Computed values

crystal, symmetry, case, theory, lowest singlet exciton binding energy from the Bethe–Salpeter equation [eV], splitting between the lowest singlet and the lowest bright exciton [meV], energy spacing from the lowest singlet exciton (S1) to the first nondark one [meV], total oscillator strength per unit volume of the lowest-energy bright exciton [per nm³], polarization-maximized oscillator strength of the lowest bright excitonic transition [per nm³], ΔEST [meV]
rhombohedral SrCdC2O6, R-3, gap: HSE06, the Bethe-Salpeter equation (on r2SCAN's bands), 1.850, 1245, 0.000, 1.98, 3.0, 262.1